Computed values

Formula; Space group; Case; Functional; Remark; Result
PtF6* + H* → PtF5* + HF* step on the (111) surface of Pt; -; -; harmonic transition-state theory on RPBE//rev-vdW-DF2; "the path may rise further; only an estimate, as no saddle converged"; "base-10 logarithm of the per-site forward rate constant in s⁻¹ at 200 °C and unit coverages 8.6; base-10 logarithm of the per-site forward rate constant in s⁻¹ at 300 °C and unit coverages 9.4; base-10 logarithm of the per-site forward rate constant in s⁻¹ at 400 °C and unit coverages 9.9; log₁₀(k_−1/s⁻¹), reverse step, per site with θ = 1 for each reacting adsorbate, T = 300 °C 0.8"
amorphous In-Ga-O with In:Ga = 1:1; -; "Ga atom (bonded to 4 O; 3.10 Å from the defect) at an O vacancy with one H 3.7 Å away (charge -1; as H on metal; the missing O was bonded to 1 In and 2 Ga; the metals nearest to the vacant site are In at 1.5 Å, In at 2.0 Å, In at 2.4 Å, In at 3.3 Å and Ga at 3.3 Å)"; HSE06 on r²SCAN geometries; "such values missed their lab check; a learned potential made the glass; it may ionize in a larger cell; metals trap two of the electrons, and in HSE06 such forms are almost never as stable as charge +1"; ⁷¹Ga quadrupolar coupling constant C_Q -9.0 MHz
(Sr, Ti)-codoped w-AlN with Sr on 12.5% and Ti on 12.5% of cation sites; -; stress-free, one quasi-random Al36Sr6Ti6N48 cell, uniform polarization reversal through the layered hexagonal structure; r2SCAN meta-GGA; not checked against measurements; "ferroelectric switching barrier 224.9 meV per formula unit; E_reversed − E_initial (dopants fixed in place) -4.4 meV per formula unit; spontaneous polarisation along c, taken as half the switched charge 122.8 μC cm⁻²"
reactant complex of the gas-phase abstraction Mo((CH3)3CN)2(N(CH3)2)2 + CH3 → Mo((CH3)3CN)2(CH3NCH2)(N(CH3)2) + CH4; -; doublet; ωB97M-V//ωB97X-D3(BJ); not checked against measurements; H_rel (298 K, separated reactants as zero) -9.3 kJ/mol
amorphous Ga-Zn-O with Ga:Zn = 5:1; -; "O atom (of a hydroxyl; neighbours Ga at 1.88 Å (which has 5 O), Ga at 2.09 Å (5 O); H at 0.990 Å; 0.99 Å from the defect) at interstitial H (charge -1; as a hydroxyl; nearest metals Zn at 2.3 Å, Ga at 2.3 Å, Ga at 2.4 Å, Ga at 2.7 Å and Ga at 3.0 Å)"; r²SCAN ΔSCF; "a learned potential made the glass; metals trap two of the electrons; includes a lasting rearrangement of the glass; without the cell's charged background, about 0.2 eV higher per unit of positive charge"; core-electron binding energy shift ΔCEBE of O 1s from the O mean in the defect-free film 1.07 eV
β-gallia; -; nearest-neighbor Hf_Ga–Li_Ga pair, in its lowest form at each charge; HSE06 hybrid DFT; "the supercell may bias an open shell's anisotropy; not checked against measurements"; "rate of change of the formation energy with equibiaxial tensile strain in (001), charge +1, Fermi level at the top of the valence band -190 meV/%; dE_f/dε (uniaxial stress ∥ [100], tensile ε > 0, q = +1, EF = E_VBM) -59 meV/%"
hafnium dioxide; No. 29; N_O defect, on the O site with 3 Hf neighbours at a mean 2.10 Å, net spin 0 μB at charge +3 and 1 μB at charge +2; r2SCAN meta-GGA; "it has rearranged away from the named sites; such values missed their lab check"; lattice relaxation energy in charge state +2, starting from the relaxed structure of charge state +3 3.74 eV
otherwise unpassivated Ge(001)-(2×1); -; "reaction BCl2* → BCl* + Cl* (decomposition of an adsorbed fragment; the group's Cl moves to a surface Ge atom that is three or more bonds from its site, and its B atom bonds to a surface Ge atom that is bonded to its site) at neighbouring atoms of two dimers in one row (Ge-BCl2 and Ge-Cl), 2.56 nm² cell"; r²SCAN+rVV10; -; zero-point correction to the activation barrier -0.03 eV
aqueous-phase rupture of the Si–O linkage by the HF/H3O⁺ pair in gallium silicate modeled as the cluster SiF3-OGa(OH)2(H2O); -; 3 further explicit waters, etchant at 1 mol/L, its parts already together, associative path; r²SCAN-D4/SMD//B3LYP-D4; "this method missed its lab check; includes the metal's uptake of water; the metal may hold too few waters; forms with a further bridge, which can be much lower, were left out"; "G(reactant complex) − G(separated reactants) at 25 °C -54.6 kJ/mol; activation free energy from the separated reactants to the first transition state (Si–F bond formation) at 25 °C -33.6 kJ/mol; G_rel of the 1st intermediate (adduct, T = 25 °C, referenced to separated reactants) -52.0 kJ/mol; ΔG(separated reactants → TS2) at 25 °C with 2 H transfers in TS2 -34.8 kJ/mol; free energy of intermediate 2 (an adduct) with respect to the isolated reactants at 25 °C -40.1 kJ/mol; Gibbs free energy of TS3 (Si–O bond formation with H transfer) relative to the separated reactants at 25 °C -28.4 kJ/mol"
amorphous multicomponent oxide with In, Ga and Zn cations in a mole ratio of 2:3:1; -; "Ga atom (bonded to 4 O; 2.73 Å from the defect) at interstitial H (charge -1; as H on metal; nearest metals In at 1.9 Å, In at 2.0 Å, Ga at 2.7 Å, In at 3.1 Å and Zn at 3.2 Å)"; r2SCAN meta-GGA; "not checked against measurements; a learned potential made the glass; usually not the lowest form at this charge; includes a lasting rearrangement of the glass; without the cell's charged background, about 0.2 eV higher per unit of positive charge; with the core hole its sign may differ"; "initial-state contribution to the Ga 1s binding energy shift from the average over Ga atoms in the defect-free film 0.06 eV; initial-state gallium 1s core-electron binding energy minus that of the same atom without the defect -0.03 eV"
indium gallium zinc oxide; No. 10; nearest-neighbor W_In–F_i pair, Ga and Zn ordered in rows, charge +1, spin 1/2, on the In site with 6 O at a mean 2.19 Å, about Cs symmetry, nucleus: F with 2 In at 2.19 Å, 3 O at 2.21 to 2.46 Å and 1 Ga at 2.33 Å, part of the defect, 3.52 Å from the atom with the most spin; r²SCAN on HSE06 geometries; "sensitive to the k-mesh; rough, as it's sensitive to the k-mesh; in a test radical the isotropic part was over 25% off the all-electron value"; "a_iso(¹⁹F) -4.97 MHz; anisotropic ¹⁹F hyperfine constant b (A∥ = a + 2b) -2.85 MHz"
hydroxylated (0001) slab of hexagonal La2O3 (OH coverage: 10.0 nm⁻²); -; "Ta atom (in Cl4Ta; bonded to 4 Cl, and to O of the surface) of the adsorbed product of the step O-H* + TaCl5 → O-TaCl4* + HCl, coverage 0.83 per nm²"; r²SCAN+rVV10; "one of several forms of this termination; the surface is metastable, as it has a lower form; the product may have lower forms"; "length of the shortest tantalum–chlorine bond 2.35 Å; maximum Ta–Cl bond length 2.38 Å; d(Ta–O_surf) 1.74 Å; vertical offset Δz from the highest non-H atom of the pre-adsorption surface 1.9 Å"